rev-vdW-DF2 predicts that SiF4* → SiF3* + F* on Ir(100) has a d_TS(Si-F), breaking bond of 1.69 angstrom, a ν_imag of the transition state (magnitude, slab frozen) of 116 cm-1, a total net Bader charge of the adsorbed species in the TS geometry of -0.26 e and a ZPVE correction to the forward barrier height of -0.04 eV.